First-principles data

crystal & symmetry & case & theory & remark & result & observed \\
\hline
naquite (FeSi) & - & (001) surface, film thickness 4.4 Å & HSE06 & doubtful & calculated band gap Eg 0.8 eV & bulk FeSi (P213): band gap = 0.04 eV (approximate, correlated semiconductor, low-temperature gap) \\
AuCuSn2 (10-10) & P-3m1 & film thickness 14.7 Å & PBEsol & - & surface energy γ 0.8 J m-2 & - \\
Ir2Ni & - & (0001) film, film thickness ~13 Å, {111}-oriented with respect to the parent cubic axes & r²SCAN & - & total magnetic moment per atom 0.4 μB per atom & - \\
MoSeTe & Cm & - & HSE06@PBE & - & calculated band gap Eg 0.9 eV & - \\
ordered AlSe0.25S0.75 & P3m1 & As(Se) center, substituted fraction x = 1/4 & SevenNet-0 (machine-learned potential) & doubtful: it includes the strain energy of another functional's geometry & substitution energy 1.8 eV & - \\
Ta3Nb & Fm-3m & - & PBE & - & calculated density 14.47 g cm⁻³; mean nearest-neighbor separation 2.872 Å; lattice parameter along the a axis 6.633 Å; average nearest-neighbor distance around Nb (CN = 8) 2.872 Å; average nearest-neighbor distance around Ta (CN = 8) 2.872 Å & - \\
Mg5ZnO6 & Cmmm & - & PBEsol & - & lattice parameter along the a axis 4.222 Å; b lattice parameter 12.67 Å; lattice parameter c 4.221 Å; calculated density 4.163 g cm⁻³; mean nearest-neighbor separation 2.102 Å; smallest interatomic separation 2.094 Å & - \\
Hg2SeTe & R3m & (11-20) surface, 9.1 Å film & RPBE & - & calculated band gap Eg 0.8 eV & - \\
NiCu4 & C2/m & - & EAM (force field) & - & polycrystalline shear modulus in the Voigt-Reuss-Hill approximation 55.13 GPa; Hill Young's modulus EH 147.0 GPa; polycrystalline Poisson's ratio ν (Hill average) 0.334; vL (polycrystal) 4.991 km/s; transverse acoustic velocity vT in polycrystalline form 2.494 km/s; ΘD (elastic) 366.7 K & - \\
karrooite (MgTi2O5) & - & (001) surface, film thickness 15.2 Å & RPBE & - & ionisation energy 5.7 eV & - \\
Ga2Al4PAs5 & Cm & Sb(As) center (site 1 of 5), substituted fraction x = 1/15 & LDA & doubtful: it includes the strain energy of another functional's geometry & substitution energy 0.9 eV & - \\
CdGePAs (11-20) & R3m & film thickness 8.2 Å & PBEsol & - & surface energy γ 0.5 J m-2 & - \\